Calculations on Au in an interstitial position in monoclinic hafnium oxide (total spin moment of 0 μB in the +3 charge state and 1 μB in the +2 charge state) with r2SCAN (remark: one charge is never the lowest (negative U); such values missed their lab check) yield an emission FWHM at 0 K for electron capture in charge state +3 of 0.62 eV.